First-principles data

At the LDA on r²SCAN+rVV10 geometries level, a wurtzite ZnO (11-20) slab model (space group P63mc, 6 cation layers, no substrate) (without adsorbed species) (remark: not checked against measurements) shows a surface energy per unit area (mean of both faces) of 1.22 J/m², a relative energy (bulk P63mc wurtzite taken as zero) of 368.6 meV per cation and a vacuum-level difference ΔE_vac between the two sides (absolute value) of 0.01 eV.
According to RPBE-D3//r²SCAN+rVV10, HNMe2 adsorbed on hydroxylated monoclinic HfO2(-111), with 2.3 terminal OH, 2.3 bridging OH and 2.3 H2O per nm² (0.76 intact molecules per nm²) (remark: not checked against measurements) has an energy of adsorption, negative when adsorption is favorable of -1.09 eV.
At the PBEsol ΔSCF on HSE06 geometries level, a C atom (bonded to 1 C at 1.69 Å and 3 Si at 1.90 to 1.91 Å; 0.0 Å from the defect's centre; at the interface at the Si face (0001) of 4H-SiC) at a C dangling bond (backed by three Si, a C adatom over a second-layer C) (charge +1; at the interface at the Si face (0001) of 4H-SiC) in a stack of model 2 of a 4H-SiC slab with SiO2-covered polar surfaces (remark: atoms' shifts narrowly missed their lab check; one small model of the interface) shows a ΔE_B(C 1s) relative to the mean E_B inside the 4H-SiC without the defect of 2.03 eV, a ΔE_init(C 1s) relative to the mean binding energy inside defect-free 4H-SiC of 2.34 eV and a C 1s final-state shift with respect to the mean line in the interior of pristine 4H-SiC of -0.31 eV.
According to r²SCAN + harmonic transition-state theory, a Si dangling bond (backed by two O and one Ge) near the interface of SiO2 on Ge(001) (1.1 Å into the amorphous SiO2 from interface 2, total charge +1, reaction: Si-H + H in a bond of the channel → bare Si + H2) (remark: one path at one site in one model; the bonds that change differ from those named; more than one step, with one saddle converged; only H's modes are counted; no tunnelling; the same calculation in HSE06 missed its lab check) has a ratio of forward rate constants for H and D, k_f(H)/k_f(D), at 125 °C of 2.7, a ratio of forward rate constants for H and D, k_f(H)/k_f(D), at 400 °C of 1.9, a factor by which the reverse reaction is faster with hydrogen than with deuterium at 125 °C of 3.4 and a factor by which the reverse reaction is faster with hydrogen than with deuterium at 400 °C of 2.6.
At the ωB97M-V//ωB97X-D3(BJ) level, IrH(CO)4 + SiH2Cl2 → IrCl(CO)4 + SiH3Cl (gas-phase ligand exchange) shows a transmission coefficient κ (Eckart tunneling, highest TS, 100 °C) of 1, a transmission coefficient κ (Eckart tunneling, highest TS, 200 °C) of 1, a transmission coefficient κ (Eckart tunneling, highest TS, 300 °C) of 1 and a transmission coefficient κ (Eckart tunneling, highest TS, 400 °C) of 1.
At the ωB97X-D3(BJ) level, gaseous ScBr2(NH2)⁺ (doublet, cation of: amidodibromoscandium) shows an energy of zero-point vibrations of 0.702 eV, a smallest harmonic wavenumber of 33 cm^-1 and a maximum harmonic vibrational wavenumber of 3539 cm^-1.
At the r²SCAN on HSE06 geometries level, N on C's site next to O on C's site in 4H-SiC (P63mc) (4H polytype, charge 0, spin 1/2, on the hexagonal site of C and the quasi-cubic site of C, about Cs symmetry) (remark: this charge is never the stable one) shows a net unpaired spin on all carbon atoms combined of 0.16 electrons, a net unpaired spin on all nitrogen atoms combined of 0.08 electrons, a net unpaired spin on all oxygen atoms combined of 0.08 electrons and a net unpaired spin on all silicon atoms combined of 0.68 electrons.
At the HSE06 level, Ge_Sn in free-standing puckered monolayer SnS (remark: the defect holds the carrier little better than the perfect sheet does; an unsure charge correction; such values missed their lab check) shows a (2+/0) CTL above the VBM of 0.10 eV, a (2+/0) CTL below the CBM of 2.14 eV and a (+2/0) transition level referenced to vacuum of -5.12 eV.